Simulation summary

According to rev-vdW-DF2//r2SCAN+rVV10, the reaction Hf(NMe2)4 → Hf(NMe2)3* + NMe2* (Hf(NMe2)4 = tetrakis(dimethylamido)hafnium) at a full inhibitor layer of butanethiol (bound by BuSH → C4H9S* + ½ H2; 6.1 per nm²) on bare Co(0001) slab (1.47 nm² of surface per supercell) (remark: not checked against measurements; a structure isn't fully relaxed; a surface atom is drawn up, over an unknown barrier; an inhibitor lifts off the surface, over an unknown barrier; from a constrained structure, not a true saddle; includes a rearrangement of the surface; the inhibitors move aside, over an unknown barrier) has a transition-state energy referenced to the reactants at infinite separation of 4.18 eV and a barrier height measured from the adsorbed state of 4.60 eV. According to PBEsol ΔSCF on r2SCAN+rVV10 geometries, a surface Si atom (bonded to 3 Si, and to N of the adsorbate; 0.2 Å below the adsorbate-free surface's top heavy atom) beside intact adsorbed SiH3(NEt2) on adsorbate-free Si(100) with buckled Si-Si dimers in a p(2×2) arrangement (surface concentration Γ = 0.85 nm⁻²) (remark: its lab check passed, but had no case like this; at best metastable, as a reacted form is lower) has a Si 2p3/2 BE (vs. E_vac of the adsorbate-free surface, one-point calibration to experiment) of 105.05 eV and a XPS chemical shift of Si 2p3/2 from the substrate component of 0.71 eV.